Calculated properties

Within MS0, intermetallic Nb7ReRh8 (space group C2/m) (far configuration) (remark: doubtful: it includes the strain energy of another functional's geometry) is found to have a pair interaction energy (negative = attractive) of 0.249 eV.

Within GGA-PBEsol, Te_P in In4NP2As (space group Pmm2) (substitution level 1/8) is found to have a density of states within about 0.4 eV of the Fermi energy of 0.112 states/eV per atom.